Calculated properties

compound & space group & case & method & remark & result \\
\hline
bare Ru(0001) & - & inhibitor layer of 1-hexene (bound by BuCHCH2 → C6H11* + ½ H2), 1.57 nm² cell & optB88-vdW//r2SCAN+rVV10 & r2SCAN+rVV10 missed its lab check on layers' densities and losses; the full layer's count is a toss-up & incremental reaction energy per molecule from 3.8 to 4.4 molecules per nm² -1.20 eV; incremental reaction energy per molecule from 4.4 to 5.1 molecules per nm² -0.11 eV \\
the reaction CH3C(CH)CH* → CH3CCH* + CH* on Mo(110) & - & - & harmonic transition-state theory on RPBE//rev-vdW-DF2 & - & 200 °C forward rate constant, log10(k/s⁻¹) 9.7; 300 °C forward rate constant, log10(k/s⁻¹) 10.2; 400 °C forward rate constant, log10(k/s⁻¹) 10.7; log₁₀(k_−1/s⁻¹), reverse step, per site with θ = 1 for each reacting adsorbate, T = 300 °C -0.2 \\
germanium–indium neutral-atom pair in isolation & - & lowest state found, classical two-body scattering using the repulsive portion of V(R), COM collision energy & scalar-relativistic CCSD(T) & not checked against measurements & momentum transfer cross-section σmt at a collision energy of 100 eV 4.50 Å²; momentum transfer cross-section σmt at a collision energy of 300 eV 2.92 Å² \\
α-cristobalite SiO2(101) with 4.9 single silanols per nm² & - & surface O atom (bonded to H and Si, and to Ta of the adsorbate; donating an H bond to O; level with the adsorbate-free surface's top heavy atom) beside intact adsorbed TaF5, coverage 0.61 per nm² & r2SCAN ΔSCF on r2SCAN+rVV10 geometries & its lab check passed, but had no case like this & O 1s XPS peak position on a binding-energy scale zeroed at the adsorbate-free surface's vacuum level and calibrated with one measured line 539.77 eV; XPS chemical shift of O 1s from the substrate component 1.80 eV; initial-state contribution to the substrate-referenced oxygen 1s binding-energy shift 1.56 eV; final-state component of the O 1s CLS (referenced to the substrate line) 0.24 eV \\
amorphous In-Ga-Zn oxide (In:Ga:Zn = 4:2:3) & - & In atom (bonded to 6 O; to 4 O without the defect; 2.76 Å from the defect) at interstitial H (charge +1; as a hydroxyl; nearest metals Zn at 2.4 Å, Zn at 2.5 Å, Zn at 2.6 Å, In at 2.8 Å and In at 3.6 Å) & r2SCAN meta-GGA & not checked against measurements; a learned potential made the glass; includes a lasting rearrangement of the glass; without the cell's charged background, about 0.2 eV higher per unit of positive charge; with the core hole its sign may differ & In 1s XPS binding energy shift (initial-state approximation) referenced to the mean of all In sites in the defect-free film 0.00 eV; initial-state contribution to the In 1s binding energy shift, referenced to the same atom with no defect present 0.01 eV \\
Rh_3 cluster on the clean TiN(100) surface & - & most stable isomer not lying flat on the surface & r2SCAN+rVV10 & - & smallest Rh-Rh separation within the cluster 2.45 angstrom; min. distance to a surface nitrogen atom 1.96 angstrom; Bader net charge on the supported cluster (positive = electron-deficient) -1.03 e; cluster net spin magnetic moment from Hirshfeld analysis 1.4 Bohr magnetons; adhesion energy relative to the free cluster frozen in its supported geometry (positive = bound) 6.52 eV \\
diamond cubic elemental silicon & Fd-3m & Ca interstitial, in the energetically most favorable arrangement on its migration route & r2SCAN meta-GGA & this method missed its lab check & Ω_rel for q = +2 with EF at the valence-band maximum 24.6 Å3; relaxation volume (charge state +2, electron reservoir at the CBM) 19.0 Å3 \\
zinc blende Ge0.5Si0.5 & - & B-on-Si substitution, modeled as ordered, q = -1 defects at 1E20/cm³, 300 K, single-mode relaxation-time approximation, no phonon scattering by electrons or holes & r2SCAN + T-matrix and Boltzmann transport & this method missed its lab check on dopants that give free carriers; the real, disordered material conducts heat much less well & frequency at which the cumulative κL reaches 50% of its total 1.9 THz; phonon mean-free-path threshold below which 50% of heat conduction occurs 1000 nm \\
CH3CH2CH* → CH3CH2C* + H* on the Si-terminated (10-11) surface of hexagonal MoSi2 & - & - & harmonic transition-state theory on optB88-vdW//rev-vdW-DF2 & the same calculation in rev-vdW-DF2 missed its lab check on barriers & 200 °C forward rate constant, log10(k/s⁻¹) 5.6; 300 °C forward rate constant, log10(k/s⁻¹) 6.9; 400 °C forward rate constant, log10(k/s⁻¹) 7.8; log₁₀(k_−1/s⁻¹), reverse step, per site with θ = 1 for each reacting adsorbate, T = 300 °C 8.1 \\
a-InGaZnO4 (low density, 5.24 g/cc) & - & O atom (bonded to 2 In and 1 Ga; to 1 In, 1 Ga and 1 Zn without the defect; 3.77 Å from the defect) at interstitial H (charge +1; as a hydroxyl; nearest metals In at 2.6 Å, In at 2.7 Å, Ga at 3.0 Å, Ga at 3.1 Å and Zn at 3.1 Å) & r2SCAN meta-GGA & not checked against measurements; a learned potential made the glass; without the cell's charged background, about 0.2 eV higher per unit of positive charge; with the core hole its sign may differ & O 1s XPS binding energy shift (initial-state approximation) referenced to the mean of all O sites in the defect-free film -0.13 eV; initial-state contribution to the O 1s binding energy shift, referenced to the same atom with no defect present 0.28 eV \\
reaction Ti(CH3NCH2)(N(CH3)2)Cl2* → Ti(N(CH3)2)Cl2* + CH3NCH2* on Si-terminated C54-TiSi2(111) & - & - & rev-vdW-DF2 & this method missed its lab check; only an estimate, as no saddle converged & intrinsic activation energy of the surface step, from the adsorbed reactant 0.84 eV \\
a 5-layer stack of BN in Ab Ca Ac Cb Bc stacking & - & sites lettered from the bottom, anions in capitals & HSE06 on r2SCAN+rVV10 geometries & not checked against measurements & highest valence-band energy minus the top-side vacuum energy, at 0.93 of the way from the Γ point to the K point -6.525 eV; wavefunction weight on layer 1 from the bottom at the valence band edge Ev 6 %; wavefunction weight on layer 2 from the bottom at the valence band edge Ev 44 %; wavefunction weight on layer 3 from the bottom at the valence band edge Ev 43 %; wavefunction weight on layer 4 from the bottom at the valence band edge Ev 5 %; wavefunction weight on layer 5 from the bottom at the valence band edge Ev 1 % \\
amorphous mixed oxide of indium, gallium and zinc in the atomic proportions 1:4:1 & - & O atom (bonded to 2 In and 1 Ga; 3.02 Å from the defect) at interstitial H (charge +1; as a hydroxyl; nearest metals Ga at 2.5 Å, In at 2.7 Å, Ga at 2.8 Å, In at 3.1 Å and Ga at 3.2 Å) & r2SCAN meta-GGA & such values missed their lab check; a learned potential made the glass & oxygen-17 quadrupolar coupling C_Q 4.46 MHz; quadrupolar asymmetry parameter ηQ 0.36 \\
S substituting for Ni at the metastable form of the coincidence interface of Si-terminated NiSi2(111) with N-terminated TiN(111) & - & most stable site, one solute atom per 0.88 nm², matched at 7:12 surface cells, rotated by 10.9°, TiN strained by -2.8% and -2.8% & r2SCAN meta-GGA & an idealized interface, with no sites tried inside the TiN; the clean interface may be only metastable & minimum S-Ni distance from the solute 2.19 angstrom; minimum S-Si distance from the solute 2.22 angstrom; minimum S-N distance from the solute 2.59 angstrom; Bader charge of solute S -1.16 e; S solute Voronoi volume 14.4 Å3 \\
amorphous Si3N4 with surface densities of 4.3 NH2 and 4.3 NH per nm² & - & dicarbonyl(cyclopentadienyl)(ethyl)ruthenium adsorbed, A = 1.16 nm², P = 10 Pa & transition-state theory on ωB97M-V//r2SCAN+rVV10 & not checked against measurements; one patch of a glass that a learned potential made; the slab has a lower form & log₁₀ of the equilibrium fractional surface coverage of the undissociated molecule at 250 °C, reactions excluded -6.2 \\
adsorbate-free W(110) & - & one impact of a neutral 25 eV F atom, incidence: normal, aim offset: 0.1 Å from the highest W, impact parameters: 0.10 Å (W, top) and 1.48 Å (W, 2.1 Å below top), slab: 0 K, depth origin: highest host atom (negative = above) & r2SCAN molecular dynamics & the pseudopotentials make the closest collision's repulsion too high; one trajectory, not a mean & kinetic energy (KE) of the substrate atoms at a simulation time of 0.5 fs 0.00 eV; kinetic energy (KE) of the substrate atoms at a simulation time of 4.3 fs 0.00 eV; kinetic energy (KE) of the substrate atoms at a simulation time of 8 fs 0.01 eV; kinetic energy (KE) of the substrate atoms at a simulation time of 12.7 fs 1.07 eV; kinetic energy (KE) of the substrate atoms at a simulation time of 13.4 fs 2.20 eV; kinetic energy (KE) of the substrate atoms at a simulation time of 18.9 fs 7.83 eV \\